First-principles data

RPA+rSE@PBEsol//r²SCAN+rVV10 predicts that TiCl4 adsorbed on OH-terminated amorphous InGaZnO4 (6.9 OH nm⁻²) (molecularly adsorbed at 0.86 per nm²) (remark: not checked against measurements; one small patch, and a learned potential made the glass; the surface is metastable, as it has a lower form; a bond of the surface opens) has an adsorption energy (negative if bound) of -2.16 eV.

r²SCAN ΔSCF on r²SCAN+rVV10 geometries gives a Si atom (in C2H6NSi; bonded to H, N and C, and to O of the surface) of the adsorbed product of the step O-SiH(NMe2)2* → O-SiH(NMeCH2)* + HNMe2 (earlier: SiH(NMe2)3 binds at O-H and loses NMe2 as HNMe2) on (101) surface of α-cristobalite SiO2 with a single-silanol density of 4.9 nm⁻² (adsorbate coverage of 0.61 per nm²) (remark: its lab check passed, but had no case like this; the product may have lower forms) a core-level Si 2p3/2 binding energy (from the vacuum level of the adsorbate-free surface, calibrated to one measured line) of 107.54 eV, a core-level Si 2p3/2 binding-energy shift (relative to the substrate's own line) of -1.10 eV, an initial-state part of the Si 2p3/2 shift (relative to the substrate's own line) of -0.86 eV and a final-state (screening) part of the Si 2p3/2 shift (relative to the substrate's own line) of -0.24 eV.

r²SCAN+rVV10 gives a surface Hf atom (bonded to 5 O, and to S of the adsorbate; 0.8 Å below the adsorbate-free surface's top heavy atom) beside reacted EtSH (split into C2H5S (on Hf) and H (on O)) on clean (001)-oriented monoclinic HfO2 surface (adsorbate coverage of 0.95 per nm²) (remark: the surface is metastable, as it has a lower form; other products may be lower) a shortest bond length Hf-O of 2.02 Å, a longest bond length Hf-O of 2.34 Å and a bond length Hf-S (to the adsorbate) of 2.63 Å.

rev-vdW-DF2 gives the reaction CH3C(C)C(CH2)CH2* + O* → CH3C(C)C(CH)CH2* + OH* on Ru(10-15) (remark: a much lower path may exist) a C-H distance in the transition state (breaking bond) of 1.38 Å, a H-O distance in the transition state (forming bond) of 1.22 Å, a magnitude of the transition state's imaginary frequency (rigid slab) of 1350 cm-1, a net Bader charge on the adsorbate in the transition state of -1.63 e and a zero-point correction to the forward barrier of -0.19 eV.

optB88-vdW//rev-vdW-DF2 gives an adlayer of PhMe on Mo(110) (surface cell area 1.12 nm²) (remark: not checked against measurements; a forced packing, past saturation) a mean adsorption energy per adsorbate (negative if bound) (3.6 per nm²) of -1.02 eV.

r²SCAN+rVV10 gives coherently strained Zr on Hf(0001) (3 ML film) (remark: the slab's magnetism may be an artefact) a work function of 4.12 eV, a shortest distance from the first layer to substrate Hf of 3.15 Å, a magnitude of the top layer's Hirshfeld spin moment per atom of 0.95 μB and a top layer's d-band centre relative to the Fermi level of 1.44 eV.

PBEsol predicts that S in fcc Cu at the Σ = 11 symmetric tilt boundary, GB plane (332), rotation axis [1-10] (solute coverage of one atom per 1.20 nm²) (remark: the same calculation in r2SCAN missed its lab check) has a segregation energy from a substitutional site in bulk Cu (negative if bound) (most stable site) of -0.63 eV.

r²SCAN+rVV10 gives the reaction [C2H3O2]* + MoO2(acac)2 → acac* + [C2H3O2]MoO2(acac) (MoO2(acac)2 = bis(acetylacetonato)dioxomolybdenum) at a full inhibitor layer of acetic acid (bound by AcOH + NH2* → C2H3O2* + NH3; 4.3 per nm²), less one molecule per cell, on non-crystalline Si3N4 with 4.3 surface NH2 and 4.3 surface NH per square nanometer (1.16 nm² supercell) (remark: not checked against measurements; its edge-sharing tetrahedra may be unusually reactive; one patch of a glass that a learned potential made; the slab has a lower form) a reaction energy (from the separated reactants to the separated products) of 0.58 eV.

transition-state theory on RPBE//r²SCAN+rVV10 gives the reaction SiH4(g) + H* → SiH3* + H2(g) (exchange with a surface group; the molecule's Si atom gives one of its own H atoms to the leaving group, and takes the surface's) at a surface Si atom on H-covered Si(110) (1.25 nm² cell) (remark: not checked against measurements) a log10 of the rate of crossing the barrier in s⁻¹ (from the gas at 1 Torr, per free site, 400 °C) of -11.9, a log10 of the rate of crossing the barrier in s⁻¹ (from the gas at 1 Torr, per free site, 600 °C) of -7.8, a log10 of the rate of crossing the barrier in s⁻¹ (from the gas at 1 Torr, per free site, 800 °C) of -5.1 and a log10 of the rate of crossing the barrier in s⁻¹ (from the gas at 1 Torr, per free site, 1000 °C) of -3.3.